TiNb4Mo5 (space group P4/mmm) was studied in PET-OMAD-S (machine-learned potential), where its K0 equals 191 GPa.

Within PET-OMat-S (machine-learned potential), Zr2CoNi (space group P21/m) is found to have a K0 of 140 GPa.